Calculated properties

1. ReAl6 (Cmcm, no. 63), stoichiometric composition: PBEsol + transition-state theory with r2SCAN vibrations (remark: the same calculation in r2SCAN missed its lab check on diffusion in compounds; a lower path may exist) diffusion activation energy Q of Al along [100] for net transport, not tracer diffusion, at 300 °C 1.97 eV, base-10 logarithm of the net-transport diffusion coefficient of aluminum along [100], as distinct from its tracer value, in cm²/s at 100 °C -28.7, base-10 logarithm of the net-transport diffusion coefficient of aluminum along [100], as distinct from its tracer value, in cm²/s at 300 °C -19.4, base-10 logarithm of the net-transport diffusion coefficient of aluminum along [100], as distinct from its tracer value, in cm²/s at 400 °C -16.9